DFT results

harmonic transition-state theory on RPBE//rev-vdW-DF2 gives the bond-breaking step CH3OH* → CH3O* + hydrogen adatom on rhodium (111) with a preadsorbed CO density of 6.0 nm⁻² (1.01 nm² cell) (remark: any barrier to entering the layer is left out) a log10 of the reaction probability per collision from the gas (300 °C, if the layer doesn't block it) of -10.3.
LAK on r²SCAN geometries predicts that a Ga atom (bonded to 4 O; 2.55 Å from the defect) at an O vacancy holding two H (charge 0; as one H on metal and a hydroxyl; the missing O was bonded to 3 In; nearest metals In at 2.0 Å, In at 2.1 Å, In at 2.3 Å, Zn at 3.0 Å and Zn at 3.2 Å) in a-InGaZnO4 (remark: such values missed their lab check; a learned potential made the glass; it may ionize in a larger cell; includes a lasting rearrangement of the glass) has a quadrupole coupling C_Q of ⁷¹Ga of 21.4 MHz.